First-principles data

crystal  symmetry  case  method  remark  result  lab value
theta-Al2O3  -  at 1.5 GPa  HSE06  -  calculated minimum vertical band gap 6.963 eV  Al2O3 (α, R-3c) at ambient pressure: band gap = 8.8 eV (direct)
TaNb3N4  Cm, No. 8  -  r2SCAN+rVV10  -  m_e* 0.49 m_e  -
In4AuSb5  R3m  -  HISS  -  calculated energy gap 0.0 eV  -
Zr3InN  Pmmm, No. 47  -  PET-OMAD-S (machine-learned potential)  -  ΔE_f -1.0 eV atom⁻¹  -
Cs2HOCl  P21/m, No. 11  -  r2SCAN+D3(BJ)-ATM  -  ε(0) 7  -
Nb2IrCo3  R-3m  on the lattice of Zr2IrCo3  HISS  -  DOS within ~0.2 eV of E_F 0.373 states/eV per atom; spin polarization near the Fermi level 14.25 %; highest spin moment of any atom 2.086 Bohr magnetons  -
Ag2CdGeSeTe3  Cm  +2% uniaxial strain along [100], other dimensions held  MACE-MPA-0 (machine-learned potential)  -  E_strain 2.061 meV per atom; tension-positive uniaxial stress 1.025 GPa  -
δ-Pd2Al3  -  (11-20) in-plane biaxial strain of +2%  r2SCAN  -  length of lattice vector a 4.258 Å; c lattice constant 5.279 Å; ρ_calc 5.996 g cm⁻³; average nearest-neighbour interatomic distance 2.562 Å; shortest Pd–X distance (X in the first shell) 2.555 Å; distance from Pd to its farthest first-shell neighbor 2.992 Å  unstrained Pd2Al3 (P-3m1): density = 6.132 g/cm³ (X-ray); unstrained Pd2Al3 (hexagonal, P-3m1): a = 4.216, c = 5.166 Å (X-ray diffraction)
ScCu5  F-43m  -  r2SCAN  -  ρ_calc 7.612 g cm⁻³; average nearest-neighbour interatomic distance 2.539 Å; length of lattice vector a 6.815 Å; average nearest-neighbor distance at the 16-coordinate Sc site 2.858 Å  -
Nb4Au3  P6/mmm  -  mTASK  -  calculated energy gap 0.0 eV  -
Ti2CuPdAl2  C2/m  on the lattice of Zr2CuPdAl2  PBEsol  -  DOS within ~0.2 eV of E_F 0.871 states/eV per atom; spin polarization near the Fermi level -1.50 %; highest spin moment of any atom 0.911 Bohr magnetons  -
NbMo2  Fmmm, No. 69  -  PET-OMAD-S (machine-learned potential)  without LO-TO splitting  highest optical phonon frequency at Γ 227 cm^-1  -
MgZn4S5  I-4m2, No. 119  -  LDA  -  average volume per atom 19 Å³ per atom  -
TiGeSi2O8  Immm, No. 71  (001) in-plane biaxial strain of +0.8%  r2SCAN  without LO-TO splitting  highest optical phonon frequency at Γ 899 cm^-1  -
Rb2TlInTe2  Pm, No. 6  -  GAM  -  orientationally averaged effective hole mass (harmonic average) 0.920 m_e  -
In5Al2As4P3  R3m, No. 160  +6.75% [1-100]/[0001] shear strain  r2SCAN  without LO-TO splitting  highest optical phonon frequency at Γ 434 cm^-1  -
Pd3Sn2S2  R-3m, No. 166  -  PBEsol  -  softest optical mode frequency at q = 0 (negative if unstable) 35.59 cm^-1; phonon-induced electrical resistivity parallel to the basal plane at room temperature 98.47 μΩ-cm; ρ_c (phonon-limited, 300 K) 104.4 μΩ-cm; EPC constant λ 0.786; mean free path of electrons at room temperature 4.952 nm  -
SnSiO3  R-3  -  LDA  doubtful: it relaxed to a cell whose proportions differ from the given one's by over 8%; without LO-TO splitting  highest optical phonon frequency at Γ 791 cm^-1  -
MoGe2C3  P3m1, No. 156  same cell size and shape as MoSi2C3  r2SCAN  without LO-TO splitting  highest optical phonon frequency at Γ 824 cm^-1  -
Ba2Ca2As2O  I4/mmm, No. 139  -  r2SCAN  -  average volume per atom 27 Å³ per atom  -
Zn5CdS2Se4  P1, No. 1  -  optB88-vdW  -  m_e* 0.11 m_e  -
Ca2CdZnSe2S2  C2, No. 5  -  PBEsol  -  softest optical mode frequency at q = 0 (negative if unstable) 52.20 cm^-1; one-third of the trace of the high-frequency dielectric tensor 5.352; isotropically averaged refractive index n(λ → ∞) 2.313  -
In4Bi  P-3m1, No. 164  +1.6% strain applied along the [1-100] axis  PBEsol  -  average volume per atom 27 Å³ per atom  -
Li2AlH5  P4/mmm, No. 123  -  PBEsol  -  calculated energy gap 1.1 eV  -
Ti2Pt2GeSi  R3m, No. 160  -  WC  -  orientationally averaged effective hole mass (harmonic average) 0.700 m_e  -
AuB4  R-3m, No. 166  -  PBEsol  -  ΔE_f 0.5 eV atom⁻¹  -
TiS2  Pca21, No. 29  -  rMS-RPBEl  -  ΔE_f -1.0 eV atom⁻¹  TiS2 (A (low-temperature solid), P-3m1): formation enthalpy = -407.1 kJ/mol (298 K)
RbLi2F3  I4/mmm, No. 139  -  HSE06  -  calculated energy gap 9.3 eV  -
LiTlInNbTe4  I222, No. 23  -  PBEsol  -  orientationally averaged effective hole mass (harmonic average) 0.501 m_e  -
Hg2CdSTe2  Cm, No. 8  -  HSE06  -  calculated energy gap 0.4 eV  -
Rb4SSe  P4/mmm  -1% biaxial strain in the (001) plane  HSE06  -  calculated minimum vertical band gap 2.802 eV; E_strain 0.212 meV per atom; mean in-plane stress σ_∥ (positive = tensile) -0.336 GPa  -
RbAlSi  P-6m2  -  PBEsol  -  orientationally averaged effective hole mass (harmonic average) 0.255 m_e; Hill-averaged shear modulus G_H 22.58 GPa; Young's modulus (Voigt–Reuss–Hill average) 55.30 GPa; elastic modulus C11 102.8 GPa; elastic modulus C12 32.81 GPa  -